Task: estimate the r2SCAN+U result for MoBO3 (space group R-3c).
Answer: calculated E_g^dir 3.82 eV

Q: What does r²SCAN give for Sr3ZrSe5 (space group Pmma)?
A: The calculated E_g^dir is 1.44 eV.

Task: estimate the r²SCAN result for UPaLiO6 (space group P3_112).
Answer: calculated E_g^dir 2.16 eV

Q: What does HSE06 give for CaTe (space group P63/mmc)?
A: The calculated E_g^dir is 3.39 eV.

Task: estimate the HSE06 result for SnAlPtIrHf2Li2 (space group Cc).
Answer: calculated E_g^dir 2.04 eV and calculated electronic band gap E_g with SOC included 1.76 eV

Task: estimate the HSE06 result for Re2IrRhCu2S8 (space group I-42m).
Answer: calculated E_g^dir 1.26 eV, calculated electronic band gap E_g with SOC included 1.08 eV, D_calc 7.49 g/cm3 and signed distance to the hull of all other phases (positive above) -18 meV atom⁻¹

Task: estimate the r2SCAN+rVV10 result for HfGaSbO6 (space group P-31c).
Answer: calculated E_g^dir 3.47 eV

Q: What does HSE06 give for rock-salt cesium hydride?
A: The calculated E_g^dir is 3.22 eV.
Measurements on it find a band gap of 4.4 eV (at zero pressure).